A La_Zr-Va_O pair in ordered Hf0.5Zr0.5O2 (space group Pc, no. 7) (polar orthorhombic phase, Hf and Zr in alternate (001) planes, charge -3, on the O site with 2 Zr at 2.04 to 2.16 Å and 1 Hf at 2.13 Å) was studied in DFT-r2SCAN (remark: the vacancy's electrons may be shared out unevenly), where its Bader charge of O (one atom 3.5 Å from the defect's centre) equals -1.38 e, its Bader charge of O (one atom 3.6 Å from the defect's centre) equals -1.35 e and its Bader charge of Zr (one atom 4.0 Å from the defect's centre) equals 2.53 e.